Simulation summary

Zr4PdAu in Cmmm by DFT-r2SCAN -> enthalpy of formation -0.5 eV atom⁻¹
ZnTl2Se4 in No. 82 by DFT-HSE06 -> calculated minimum direct band gap 1.034 eV